Formula; Symmetry; System; Method; Remark; Result; experiment
(1 1 1) cubic Hf6Rh7Ga16 surface; Fm-3m; -; DFT-r2SCAN; -; surface energy 1.56 J/m2; -
(1 2 1) orthorhombic Tm3Cu4Ge4 surface; Immm; -; the study of adsorption in HSE06 (starting from r2SCAN's structures); -; "adsorption energy of H by HSE06 -0.438 eV; adsorption energy of CO by HSE06 -0.59 eV; adsorption energy of H less that of CO by HSE06 0.16 eV"; -
Ba8MgSn7O16; Cm; -; DFT-r2SCAN; -; electronic permittivity by r2SCAN 5.18; -
tetragonal TaNb8; I4/mmm; dilute Mo impurity; DFT-PBEsol; -; "heat of solution of Mo -0.25 eV; heat of solution of Mo at saturation 0.18 eV; change of volume by one atom of Mo -2.6 Å³"; -
orthorhombic BaY15Pt16P16; Fmm2; -; DFT-r2SCAN; -; volume 19.3 Å³/atom; -
tetragonal SrAg6Sn2; P4/mmm; -; DFT-r2SCAN; -; energy of the cheapest swap of two unlike atoms 0.40 eV; -
Cu2InBSe4; I-4; -; DFT-HSE06; -; theoretical least direct gap 1.71 eV; -
TbCoC; P42/mmc; (001) surface; DFT-r2SCAN; -; work function 4.64 eV; -
orthorhombic YNi3P2; Pmmn; -; DFT-r2SCAN; -; magnetic moment 0.00 μB/atom; -
In31HfTe16S32; P1; -; r2SCAN+rVV10; -; "density 4.56 g/cm³; energy above competing phases 69 meV/atom; cohesive energy 3.46 eV/atom"; -
hexagonal Y5Ge3N; P6_3/mcm; -; r2SCAN+rVV10; -; magnetic moment 0.00 μB/atom; -
cubic SrGdRh4; F-43m; -; DFT-r2SCAN; -; "root-mean-square Fermi velocity 4.46 10⁵ m/s; plasma frequency along a 4.45 eV; plasma frequency along b 4.45 eV; plasma frequency along c 4.45 eV"; -
tetragonal Ba3Sn2; P4/mbm; -; r2SCAN+rVV10; -; "density 5.10 g/cm³; energy above competing phases 104 meV/atom; cohesive energy 3.45 eV/atom; states at Fermi level 0.96 per eV per atom"; -
(0 0 1) tetragonal BaMnCuAs2 surface; I-4m2; -; RPBE; -; "adsorption energy of O by RPBE 0.171 eV; adsorption energy of OOH by RPBE 2.45 eV; adsorption energy of O less that of OOH by RPBE -2.28 eV"; -
tetragonal K3U2O7; I4/mmm; -; DFT-r2SCAN; -; formation energy -2.97 eV/atom; -
orthorhombic CaCdSb2; Pnma; -; r2SCAN+rVV10; -; "density 6.03 g/cm³; energy above competing phases 20 meV/atom; cohesive energy 2.89 eV/atom; states at Fermi level 0.04 per eV per atom"; -
tetragonal CuCd4Se5; I-4m2; -; r2SCAN+rVV10; the magnetic order is undecided; "largest atomic moment 0.31 μB; magnetisation 0.00 T; size of the spin polarisation at Fermi level 0.00 %; lead of parallel spins over the best other order -1 meV per magnetic atom"; -
rhombohedral Li2HfTeO6; R3; -; DFT-HSE06; -; "theoretical least direct gap 5.60 eV; density 6.53 g/cm³; energy above competing phases -4 meV/atom"; -
γ-indium(III) selenide; -; -; DFT-HSE06; -; "theoretical least direct gap 2.02 eV; theoretical band gap with spin-orbit coupling 1.92 eV; density 5.12 g/cm³; energy above competing phases -20 meV/atom"; "band gap = 2.0 eV (γ, approximate), band gap = 1.81 eV (γ); In2Se3 (phase not stated): density = 5.7 g/cm³"
(0001) rhombohedral CaBi2Se4 surface; R-3m; -; r2SCAN+rVV10; -; ionization potential 6.31 eV; -
(1 1 0) tetragonal AlTa2O6 surface; P4_2/mnm; -; r2SCAN+rVV10; -; surface energy 1.15 J/m2; -
orthorhombic silver selenide; -; -; r2SCAN+rVV10; -; "density 8.31 g/cm³; energy above competing phases -68 meV/atom; cohesive energy 3.14 eV/atom; states at Fermi level 0.02 per eV per atom"; density = 8.2 g/cm³ (orthorhombic), cohesive energy = 2.91 eV per atom (heats of formation)
monoclinic BaIn2O4; P2_1/c; -; DFT-r2SCAN; -; "elongation of the equilibrium shape 1.15; flatness of the equilibrium shape 1.06; share of the equilibrium shape on its main form of face 28 %; mean surface energy of the equilibrium shape 1.029 J/m²; formation energy of a 5 nm particle -2.027 eV per atom; sphericity of the equilibrium shape 0.93"; -
CuAl31O48; R3; -; DFT-r2SCAN; -; volume 8.5 Å³/atom; -